DFT results

Formula & Symmetry & System & Theory & Remark & Result \\
\hline
tetragonal Mo$_{4}$W$_{2}$Ta & I4mm & neutral antisite Ta on the W sublattice (8-fold site), 35-atom cell, from the pure elements & r²SCAN & - & E$_{f}$ -0.51 eV \\
Mg2GeSi2O8 & C2/m & (001) surface, 22.9 Å film & MS1 & doubtful: it includes the strain energy of another functional's geometry & surface energy per unit area 1.59 J m⁻² \\